Within PBEsol on rescaled r2SCAN geometries (VASP), substitutional Pb on the Si site at the (4,4) quadruple Shockley stacking fault on the (0001) plane in silicon carbide (P63mc, hexagonal) (4H polytype, Zhdanov notation read toward the Si face, charge state 0, relative to the same defect at the bulk h site) (remark: not checked against measurements) is found to have a relative energy of the site in a hexagonally stacked layer 0.9 Å from the fault centre towards the anion-terminated face of -0.008 eV and a segregation energy in a cubic-stacked layer 1.6 Å from the fault centre towards the cation face of 0.081 eV.

Within PBEsol on rescaled r2SCAN geometries (VASP), phosphorus replacing germanium at the intrinsic stacking fault on the (111) plane in germanium (Fd-3m, cubic) (0 charge state, dopant plus its carrier as at high doping levels, with respect to its bulk site) (remark: not checked against measurements) is found to have a site energy at 0.4 Å from the fault center (hexagonal stacking) of -0.031 eV and a site energy at 2.9 Å from the fault center (hexagonal stacking) of -0.016 eV.